We ran r2SCAN+rVV10 on Sr on Ga's site in zinc-blende GaSb [F-43m] and found that its shortest Sr–Sb bond length, q = +1 is 3.08 Å, its displacement of Sr from the lattice site in charge state +1 is 1.42 Å, its shortest Sr–Sb bond length, q = 0 is 3.07 Å, its displacement of Sr from the lattice site in charge state 0 is 1.39 Å, its shortest Sr–Sb bond length, q = -1 is 2.98 Å and its displacement of Sr from the lattice site in charge state -1 is 2.07 Å.